DFT results

## isolated O₂ molecule on free-standing graphene with a di-vacancy rimmed by 4 substitutional O atoms
RPBE-D3(0) on r2SCAN+rVV10 geometries results
remark: r2SCAN+rVV10 missed its lab check on the few such cases measured
adsorption energy E_ads in the physisorbed state (negative when bound): -0.131 eV

## atomic Cl on the Al-terminated γ-TiAl(110) surface, indices of the four-atom cell, 1.5 Cl atoms/nm², most stable site
RPBE on rescaled rev-vdW-DF2 geometries results
remark: the same calculation in rev-vdW-DF2 missed its lab check on pure metals
ΔE_ads(Cl) referenced to HCl(g) − ½ H₂(g), exothermic negative: -1.05 eV